Computed values

Sc4Pt2PdNi (space group R-3m)
functional: MACE-MPA-0 (machine-learned potential)
volume per atom: 17.5 A^3/atom

chalcopyrite cadmium tin diphosphide, +2% biaxial strain in the (100) plane
functional: HSE06
volume per atom: 25.9 A^3/atom